When P substituting for As in a sheet of SnAsTe3 (1 in 7) is calculated with r²SCAN+SOC (remark: doubtful: the cells may differ in a second way, such as a distortion that only some of them made, so their differences needn't come from the stated change), the vacuum work function is 5.01 eV. We ran r²SCAN+rVV10 on Ga on the Si site ($\mathrm{Ga_{Si}}$) in ordered PtCoSi$_{0.5}$Ge$_{0.5}$ (P4mm, tetragonal) (1 out of 4) and found that its electronic DOS in a window of about ±0.4 eV centered on the Fermi energy is 0.516 states/eV per atom, its spin polarization P close to the Fermi level is -57.20 %, its net spin magnetic moment per cell is 7.642 μ_B and its largest atomic spin magnetic moment is 1.478 μ_B. We ran BEEF-vdW on Ge$_2$LaRhZn (1 0 0) (I-4m2, tetragonal) (slab thickness = 6.2 Å) and found that its electronic DOS in a window of about ±0.2 eV centered on the Fermi energy is 0.697 states/eV per atom. When Mg2AgInS4 (Cm) is calculated with GGA-PBEsol, the bulk elastic modulus is 55 GPa.